Simulation summary

Q: What does HSE give for K1 O2 Yb1 (R-3m) (constrained to the RbYbO2 lattice) (remark: 4f levels left out)?
A: The computed band gap is 5.01 eV.

Q: What does optPBE-vdW give for Al3 Ga2 Mn1 Y3 (P-62m) (constrained to the Y3MnAl3Si2 lattice)?
A: The computed band gap is 0.00 eV.